ordered HgSe<sub>0.25</sub>S<sub>0.75</sub> (Pmn2<sub>1</sub>, No. 31), neutral Hg vacancy (V<sub>Hg</sub>), Hg-rich growth conditions by r²SCAN → defect formation energy 1.86 eV
Fe<sub>3</sub>Co (P4/mmm, No. 123), neutral Fe vacancy (V<sub>Fe</sub>), Fe-rich growth conditions by r²SCAN → defect formation energy 2.02 eV
RbSbSe2 (C2/c), neutral Sb vacancy, Sb-rich by r2SCAN+rVV10 → defect formation energy 2.11 eV
Sr2Bi2O2Te3 (C2/m), neutral Bi vacancy, Bi-rich by r²SCAN → defect formation energy 3.07 eV
Th<sub>2</sub>AsON (P3m1, No. 156), neutral N vacancy (V<sub>N</sub>), N-rich growth conditions by r²SCAN → defect formation energy 3.76 eV
AgZnInSe3 (C2221), neutral Zn vacancy, Zn-rich by r²SCAN → defect formation energy 2.90 eV
Ag<sub>3</sub>InGa<sub>2</sub>Se<sub>6</sub> (I-4, No. 82), neutral Ag vacancy (V<sub>Ag</sub>), Ag-rich growth conditions by r²SCAN → defect formation energy 0.68 eV
Li<sub>2</sub>CaGd<sub>3</sub>Ru<sub>2</sub>O<sub>12</sub> (P1, No. 1), neutral O vacancy (V<sub>O</sub>), O-rich growth conditions by r²SCAN → defect formation energy 1.32 eV
ZnMn3O7 (R-3), neutral O vacancy, O-rich by r²SCAN → defect formation energy 3.23 eV
Sr2La2O5 (Cmce), neutral O vacancy, O-rich by r²SCAN → defect formation energy 6.55 eV
PbNi2V2O8 (I41cd), neutral O vacancy, O-rich by r2SCAN+U → defect formation energy 4.91 eV
BaCo<sub>2</sub>(AsO<sub>4</sub>)<sub>2</sub> (R-3, No. 148), neutral O vacancy (V<sub>O</sub>), O-rich growth conditions by r2SCAN+U → defect formation energy 2.43 eV
Hf<sub>5</sub>RhSb<sub>2</sub> (I4/mcm, No. 140), neutral Hf vacancy (V<sub>Hf</sub>), Hf-rich growth conditions by LDA → defect formation energy 1.20 eV
Fe<sub>5</sub>CoGa<sub>2</sub> (Pbam, No. 55), neutral Fe vacancy (V<sub>Fe</sub>), Fe-rich growth conditions by r²SCAN → defect formation energy 1.60 eV
CrRhAs (P-62m, No. 189), neutral Cr vacancy (V<sub>Cr</sub>), Cr-rich growth conditions by r²SCAN → defect formation energy 0.50 eV
4H-SnS2 (P63mc), neutral S vacancy, S-rich by r²SCAN → defect formation energy 2.04 eV
Ba<sub>3</sub>ThRu<sub>2</sub>O<sub>9</sub> (C2/c, No. 15), neutral O vacancy (V<sub>O</sub>), O-rich growth conditions by r²SCAN → defect formation energy 3.75 eV
YNbN<sub>2</sub> (P6<sub>3</sub>/mmc, No. 194), neutral N vacancy (V<sub>N</sub>), N-rich growth conditions by r²SCAN → defect formation energy 4.26 eV
Ba<sub>3</sub>AlAs<sub>3</sub> (Cmce, No. 64), neutral Al vacancy (V<sub>Al</sub>), Al-rich growth conditions by r²SCAN → defect formation energy 3.19 eV
NaAsS<sub>2</sub> (P2<sub>1</sub>/c, No. 14), neutral S vacancy (V<sub>S</sub>), S-rich growth conditions by r²SCAN → defect formation energy 1.22 eV
orthorhombic YVO<sub>3</sub>, neutral O vacancy (Vac<sub>O</sub>), O-rich growth conditions by r²SCAN → defect formation energy 6.17 eV
Sr<sub>8</sub>Fe<sub>3</sub>N<sub>8</sub> (C2/m, No. 12), neutral N vacancy (V<sub>N</sub>), N-rich growth conditions by r²SCAN → defect formation energy 2.20 eV
Ga<sub>4</sub>GeSb<sub>2</sub>Te (I-42m, No. 121), neutral Te vacancy (V<sub>Te</sub>), Te-rich growth conditions by r2SCAN+rVV10 → defect formation energy 3.39 eV
Rb<sub>2</sub>TaNiS<sub>4</sub> (C2/c, No. 15), neutral Ta vacancy (V<sub>Ta</sub>), Ta-rich growth conditions by r2SCAN+rVV10 → defect formation energy 5.27 eV